Computed values

1. thermal ALD Mo on Mo(110), pulse sequence Mo(C6H6)(CO)3 → O3 → H2, doses: 10 Pa for 2 s then 100 Pa for 10 s then 100 Pa for 10 s, with 5 s purges: a mean-field microkinetic model on optB88-vdW//rev-vdW-DF2 (worse than guessing on published processes) (remark: this model missed its lab check; the model has no sink for the precursor's carbon, so any that stays limits growth; saturation is unsure, as dense layers rebuild the surface; self-limited growth, with solid MoO2 favoured; the precursor alone deposits more if its residues can form a compound) net GPC (Mo, 300 °C) 2.4 atoms/nm²